DFT results

PBEsol on HSE06 geometries gives $\mathrm{Ru_{i}}$ in monoclinic HfO$_2$ (charge +1, spin 1/2, about Ci symmetry, nucleus: Ru with 4 O at 2.06 to 2.07 Å and 2 Hf at 2.52 Å, part of the defect and with the most spin) a Voronoi spin population of the atom of 0.797 electrons.
r²SCAN on HSE06 geometries gives the $\mathrm{C_{Si}}$-$\mathrm{Au_{Si}}$ complex in Si (charge -1, spin 1, about C3v symmetry, nucleus: Si with 4 Si at 2.36 Å, 6.22 Å from the atom with the most spin, mean of 3 alike) a Voronoi spin population of the atom of 0.019 electrons.
DD-PBE0 on HSE06 geometries gives the $\mathrm{C_{N}}$-$\mathrm{B_{Si}}$ complex in β-Si$_3$N$_4$ [#176] (charge +1, spin 1/2, on the N site with 3 Si at a mean 1.73 Å, about C1 symmetry, nucleus: Si with 3 N at 1.71 to 1.73 Å and 1 C at 1.88 Å, 1.88 Å from the atom with the most spin) a Voronoi spin population of the atom of 0.005 electrons.
PBEsol on HSE06 geometries gives $\mathrm{Vac_{Hf}}$ in HfSiO$_4$ [#141] (charge -1, spin 1/2, about C1 symmetry, nucleus: Si with 4 O at 1.63 Å, 3.45 Å from the atom with the most spin) (remark: this charge is never the stable one) a Voronoi spin population of the atom of 0.000 electrons.
PBEsol on HSE06 geometries gives the $\mathrm{O_{i}}$-$\mathrm{Sn_{Ga}}$ complex in InGaZnO$_4$ [#10] (Ga and Zn ordered in rows, charge 0, spin 1/2, about C1 symmetry, nucleus: Sn with 6 O at 2.00 to 2.21 Å, part of the defect, 3.9 Å from the atom with the most spin) (remark: this charge is never the stable one) a Voronoi spin population of the atom of 0.002 electrons.
PBEsol on HSE06 geometries gives $\mathrm{F_{As}}$ in GaAs (charge +1, spin 1/2, about Cs symmetry, nucleus: Ga with 4 As at 2.45 to 2.46 Å, 4.04 Å from the atom with the most spin, mean of 2 alike) (remark: this charge is never the stable one) a Voronoi spin population of the atom of 0.021 electrons.
PBEsol on HSE06 geometries gives the $\mathrm{Vac_{Si}}$-$\mathrm{C_{Si}}$ complex in zincblende SiGe (an ordered alloy, charge -1, spin 1/2, about Cs symmetry, nucleus: Si with 4 Ge at 2.40 to 2.41 Å, 2.41 Å from the atom with the most spin, mean of 2 alike) (remark: the ground state is unsure; may be spin-contaminated) a Voronoi spin population of the atom of 0.045 electrons.
PBEsol on HSE06 geometries gives the $\mathrm{Vac_{C}}$-$\mathrm{As_{Si}}$ complex in 4H-SiC (4H polytype, charge +2, spin 1/2, on the hexagonal site of C and the hexagonal site of Si, about C3v symmetry, nucleus: Si with 4 C at 1.88 to 1.91 Å, 6.16 Å from the atom with the most spin, mean of 3 alike) a Voronoi spin population of the atom of 0.008 electrons.
PBEsol on HSE06 geometries gives $\mathrm{Pt_{Si}}$ in α-quartz SiO$_2$ [#154] (charge 0, spin 1, about C2 symmetry, nucleus: Pt with 4 O at 1.87 to 1.89 Å, part of the defect and with the most spin) a Voronoi spin population of the atom of 0.931 electrons.
r²SCAN on HSE06 geometries gives $\mathrm{F_{O}}$ in rutile TiO$_2$ [#136] (charge 0, spin 1/2, about Cs symmetry, nucleus: F with 3 Ti at 2.08 to 2.14 Å, part of the defect, 2.08 Å from the atom with the most spin) a Voronoi spin population of the atom of 0.013 electrons.
r²SCAN on HSE06 geometries predicts that N on O's site in rutile SnO2 [P42/mnm] (charge +3, spin 1, about C1 symmetry, nucleus: Sn with 5 O at 1.97 to 2.07 Å, 2.56 Å from the atom with the most spin) (remark: this charge is never the stable one) has a Voronoi spin population of the atom of 0.008 electrons.
PBEsol on HSE06 geometries gives $\mathrm{Ti_{Si}}$ in sinoite (Si$_2$N$_2$O) (charge -2, spin 1, about C1 symmetry, nucleus: Si with 1 O at 1.64 Å and 3 N at 1.64 to 1.75 Å, 3.01 Å from the atom with the most spin) (remark: this charge is never the stable one; the ground state is unsure) a Voronoi spin population of the atom of 0.017 electrons.